First-principles data

formula & space group & case & method & remark & result \\
\hline
KClF₂ & R3̄m, rhombohedral & - & HSE06 & doubtful & hole effective mass mh* harmonically averaged over directions 3.625 m_e \\
Hg₂AlGa₃Se₄ & Cm, monoclinic & - & r2SCAN & - & hole effective mass mh* harmonically averaged over directions 0.444 m_e; Voigt–Reuss–Hill shear modulus 10.88 GPa; isotropic Young's modulus in the Voigt–Reuss–Hill (VRH) scheme 27.62 GPa; highest phonon frequency at q = 0 for the cell used in the calculation 401.6 cm⁻¹; ΔE_mix vs. C2/m HgGa₂Se₂ and C2/m HgAl₂Se₂ -6.211 meV per atom; Poisson's ratio (Hill) 0.269 \\
Li₈Ba₂Bi₃Sb & Pm, monoclinic & - & PBEsol & - & hole effective mass mh* harmonically averaged over directions 0.234 m_e; ΔE_mix vs. R3̄m Li₄BaBi₂ and R3̄m Li₄BaSb₂ 0.772 meV per atom \\
ZnReF6 & R-3 & - & GAM & - & hole effective mass mh* harmonically averaged over directions 5.590 m_e; maximum site-projected spin moment 2.430 μ_B \\
MgLi₂SiSeS₃ & Cm, monoclinic & - & TASK & doubtful & hole effective mass mh* harmonically averaged over directions 1.466 m_e \\
Cs₂CdSnTe₄ & I4̄2m, tetragonal & - & r2SCAN & - & hole effective mass mh* harmonically averaged over directions 0.582 m_e \\
InAl₄PSb₄ & I4̄, tetragonal & - & PBEsol & - & hole effective mass mh* harmonically averaged over directions 0.198 m_e; Voigt–Reuss–Hill shear modulus 29.55 GPa; isotropic Young's modulus in the Voigt–Reuss–Hill (VRH) scheme 75.53 GPa; C11 89.92 GPa; C12 36.86 GPa \\
FrLiZnSe2 & I-4m2 & - & r2SCAN & - & hole effective mass mh* harmonically averaged over directions 0.578 m_e \\
Cs₂PtF₄Cl₂ & I4/mmm, tetragonal & - & MGGAC & - & hole effective mass mh* harmonically averaged over directions 3.025 m_e \\
H₄Hg₂N₂BrCl & Pmm2, orthorhombic & - & r2SCAN+D3(BJ) & doubtful & hole effective mass mh* harmonically averaged over directions 0.828 m_e \\
MoBrCl₃ & C2/m, monoclinic & - & HSE06 & - & hole effective mass mh* harmonically averaged over directions 1.750 m_e \\
AgAl₃P₂Te₂ & P4̄m2, tetragonal & - & PBEsol & - & hole effective mass mh* harmonically averaged over directions 0.600 m_e \\
ZrSn3S7Se & Pm & sheet, 2 layers & HLE17 & - & hole effective mass mh* harmonically averaged over directions 0.369 m_e \\
KRbSn2O3 & R-3m & - & r2SCAN & - & hole effective mass mh* harmonically averaged over directions 0.229 m_e \\
KNa2Au3P2 & R-3m & - & PBEsol & doubtful: the gap is so narrow that the bands may be inverted & hole effective mass mh* harmonically averaged over directions 0.157 m_e \\
La₄Se₃SO₄ & Cm, monoclinic & - & vdW-DF2 & doubtful & hole effective mass mh* harmonically averaged over directions 0.575 m_e \\
Al₅AsSb₄ & Imm2, orthorhombic & - & PBEsol & - & hole effective mass mh* harmonically averaged over directions 0.307 m_e; Voigt–Reuss–Hill shear modulus 30.61 GPa; isotropic Young's modulus in the Voigt–Reuss–Hill (VRH) scheme 77.79 GPa; Poisson's ratio (Hill) 0.271; estimated Vickers hardness (empirical correlation) 4.622 GPa \\
LuInI₆ & C2, monoclinic & 2D form, 1 layer & PBEsol+D3 & - & hole effective mass mh* harmonically averaged over directions 0.513 m_e \\
HgZn4S3Se2 & Imm2 & - & PBEsol & - & hole effective mass mh* harmonically averaged over directions 0.247 m_e; Voigt–Reuss–Hill shear modulus 27.40 GPa; isotropic Young's modulus in the Voigt–Reuss–Hill (VRH) scheme 72.63 GPa; Poisson's ratio (Hill) 0.325; longitudinal acoustic velocity (polycrystalline average) 4.381 km/s \\
Zn₂HgS₃ & Cmc2₁, orthorhombic & - & rev-vdW-DF2 & - & hole effective mass mh* harmonically averaged over directions 0.292 m_e \\
RbLiTe & P4/nmm, tetragonal & - & AK13 & doubtful & hole effective mass mh* harmonically averaged over directions 1.244 m_e \\
ZnHfN₂ & I4̄2d, tetragonal & - & r2SCAN+D3(BJ)+SOC & doubtful & hole effective mass mh* harmonically averaged over directions 1.463 m_e \\
Sr₂UNiO₆ & Fm3̄m, cubic & - & r2SCAN & doubtful & hole effective mass mh* harmonically averaged over directions 1.555 m_e \\
HfZrH₄S₄ & C2/m, monoclinic & - & r2SCAN+D3(BJ) & doubtful & hole effective mass mh* harmonically averaged over directions 0.412 m_e \\